First-principles data

| Formula | System | Method | Result |
|---|---|---|---|
| tetragonal GeO$_2$ | F$_{\mathrm{O}}$ | hybrid DFT (HSE06) | nearest-neighbor F-Ge distance (charge state +1) 2.01 Å; displacement of F from the lattice site in charge state +1 0.02 Å |
| Ge | F$_{\mathrm{i}}$ | hybrid DFT (HSE06) | nearest-neighbor F-Ge distance (charge state +1) 1.91 Å |